Simulation summary

According to r²SCAN+rVV10, hydroxylated α-Al2O3(1-102), with 4.1 terminal OH and 4.1 bridging OH per nm², after replacing 5.8 OH per nm² by Cl (1.22 nm² slab cell) (remark: a rebuilt layer, which a real surface needn't reach; the starting surface has a lower form) has a highest occupied level of the slab's upper half (relative to vacuum) of -8.01 eV and a lowest unoccupied level of the slab's upper half (relative to vacuum) of -2.64 eV. According to HSE06//r²SCAN+rVV10, Cl-terminated Ge(100)-(2×1), one Cl per dimer atom, after substituting F for 3.1 Cl per nm² (1.28 nm² slab cell) (remark: r2SCAN+rVV10 missed its lab check on level shifts) has a highest occupied level of the slab's upper half (relative to vacuum) of -7.00 eV and a lowest unoccupied level of the slab's upper half (relative to vacuum) of -5.30 eV. According to r²SCAN+rVV10, hydroxylated m-ZrO$_2$(001) (7.5 bridging OH nm⁻²) after exchange of 5.6 OH nm⁻² for Cl (1.07 nm² slab cell) has a highest occupied level of the slab's upper half (relative to vacuum) of -7.48 eV and a lowest unoccupied level of the slab's upper half (relative to vacuum) of -3.77 eV. According to r²SCAN+rVV10, β-Si$_3$N$_4$(0001) with surface densities of 6.0 nm⁻² OH and 6.0 nm⁻² NH, following replacement of 0.7 nm⁻² OH with Br (1.50 nm² slab cell) (remark: the starting surface has a lower form) has a highest occupied level of the slab's upper half (relative to vacuum) of -6.73 eV and a lowest unoccupied level of the slab's upper half (relative to vacuum) of -1.42 eV. At the HSE06//r²SCAN+rVV10 level, a restructured fluorinated hexagonal-La$_2$O$_3$(0001) slab with F, after HF adsorption at 5.0 per nm² (1.20 nm² slab cell) (remark: a rebuilt layer, which a real surface needn't reach) shows a highest occupied level of the slab's upper half (relative to vacuum) of -6.57 eV and a lowest unoccupied level of the slab's upper half (relative to vacuum) of -0.74 eV. At the r²SCAN+rVV10 level, fluorinated anatase-phase TiO$_2$(001) with 4.7 nm⁻² of terminal F, after replacing 2.3 nm⁻² O by 2 F each (1.28 nm² slab cell) (remark: a rebuilt layer, which a real surface needn't reach) shows a highest occupied level of the slab's upper half (relative to vacuum) of -8.88 eV and a lowest unoccupied level of the slab's upper half (relative to vacuum) of -6.14 eV. At the HSE06//r²SCAN+rVV10 level, initially bare 4H-SiC(11-20), after adsorbing 22.4 H per nm² (1.07 nm² cell) (remark: a rebuilt layer, which a real surface needn't reach; r2SCAN+rVV10 missed its lab check on level shifts) shows a highest occupied level of the slab's upper half (relative to vacuum) of -6.06 eV and a lowest unoccupied level of the slab's upper half (relative to vacuum) of -2.05 eV. According to r²SCAN+rVV10, silicon (111) surface, initially bare with a (2×2) adatom and rest-atom structure, with 1.3 × 10¹⁴ Cl atoms/cm² adsorbed (1.53 nm² slab cell) (remark: this method missed its lab check on level shifts) has a highest occupied level of the slab's upper half (relative to vacuum) of -4.83 eV and a lowest unoccupied level of the slab's upper half (relative to vacuum) of -4.59 eV.